Computed values

crystal & system & method & remark & E(+5/+2) − EV, with EV of amorphous InGaZn4O7 [eV] & E(+2/+1) − EV, with EV of amorphous InGaZn4O7 [eV] & E(+1/-1) − EV, with EV of amorphous InGaZn4O7 [eV] \\
\hline
N_O defect near the interface between amorphous HfO2 and the amorphous InGaZn4O7 beneath it & 2.8 Å from interface 2 in a-HfO2, coordinated by 3 Hf and 1 Zn & TASK & one site in one model; includes a wider rearrangement of the stack; not converged with the cell's size; the same calculation in HSE06 missed its lab check & 0.90 & 1.02 & 1.12 \\